one H sitting in an O vacancy of amorphous In-Ge oxide having In:Ge = 5:1 (averaged over sites) was studied in DD-PBE0 (remark: a learned potential made the glass; not checked against measurements; leaves out levels buried in the valence band, so may be too shallow; some of its traps are shallow in r2SCAN, and may ionise in a larger cell), where its filled Kohn-Sham defect level relative to the conduction band minimum (charge -1) equals -1.36 eV.